Simulation summary

Q: What does DFT-PBEsol give for a Zr atom occupying a Ti lattice site in Au$_2$Ti in I4/mmm (1/9 substitution)?
A: The unit-cell edge length a is 3.429 Å, the unit-cell edge length c is 8.488 Å, the ⟨d$_{NN}$⟩ (dopant site, 10-fold coordination) is 2.831 Å and the relative change in volume per atom is 1.351 %.

Q: What does MACE-MPA-0 (machine-learned potential) give for ZrHfCo$_4$Si$_2$Ge$_2$ in Amm2?
A: The bulk elastic modulus is 172 GPa.

Task: estimate the PBE0@PBE result for a (001) slab of scheelite-type WPbO$_4$ (film 11.9 angstroms in thickness).
Answer: conduction band minimum below the vacuum level 3.20 eV

Task: estimate the DFT-PBE result for the (010) surface of Zn2SSe in Pmc21 (13.7 Å film).
Answer: avg. NN distance r$_{NN}$ 2.376 Å, extent of the slab's atomic coordinates along the surface normal 11.78 Å and smallest interatomic separation 2.340 Å